MoNiP (P-62m) by HSE06 => formation energy -0.6 eV/atom